Computed values

Within rev-vdW-DF2, the band of the Mo-C stretch of C bonded to Mo and O (the lower in wavenumber of 2 such; one mode per cell) at the reacting site after the step Mo(CO)6 → Mo(CO)5* + CO on NH2/NH-terminated β-Si3N4(0001) (6.0 NH2 nm⁻², 6.0 NH nm⁻²) (1.5 nm² cell) (remark: the product may have lower forms) is found to have a d_avg of the bonds involved in the stretching mode of 2.017 angstrom.
Within DFT (PBEsol), the band of the Si-O stretch of O bonded to C and Si (mixed with the motion of the slab's own bonds; O-C stretch of CH3 bonded to O; 8 modes per cell) on low-cristobalite SiO2(101) (OCH3 coverage: 4.9 nm⁻²) (1.6 nm² cell) is found to have a d_avg of the bonds involved in the stretching mode of 1.627 angstrom.
Within r2SCAN+rVV10, the band of the Si-H stretch of SiH bonded to three Si (2 modes per cell) at the reacting site after the step Cl* + H* → HCl(g) (with one atom from each of two neighbouring top atoms that aren't dimerised (SiH-Cl and SiH-H); each site atom also has an outer H) on otherwise H-covered Si(001)-2×1 (2.4 nm² cell) (remark: the product may have lower forms) is found to have a d_avg of the bonds involved in the stretching mode of 1.493 angstrom and a Cartesian harmonic force constant k coupling the two atoms along their bond of 16.1 eV/Å².
The band of the symmetric Al-O stretch of OH bonded to two Al (mixed with the skeletal bend at Al bonded to five O; one mode per cell) on Al2O3 (amorphous, surface OH: 7.2 nm⁻²) (1.1 nm² cell) was studied in rev-vdW-DF2 (remark: one small patch, and a learned potential made the glass), where its d_avg of the bonds involved in the stretching mode equals 1.846 angstrom.